Calculated properties

We ran TM on CaBe2PAs (space group #107) and found that its calculated band gap is 0.60 eV.

When Nb2VRh (space group #123) (+3% isotropic strain within the (001) plane) is calculated with PET-OMAD-S (machine-learned potential), the lowest zone-center optical phonon frequency (negative if imaginary) is 105.8 cm-1.

When BaAg2Br8 (space group #97) (-1% uniaxial deformation along [110]) is calculated with PET-MAD-S 1.6 (machine-learned potential) (remark: doubtful: it relaxed to a cell whose proportions differ from the given one's by over 8%), the cell volume per atom is 33.8 Å³ per atom.

We ran optB88-vdW on PdAg5 (space group #65) (+1.6% isotropic strain within the (100) plane) and found that its density of electronic states g(E) within roughly 0.2 eV on either side of the Fermi level is 0.267 states/eV per atom.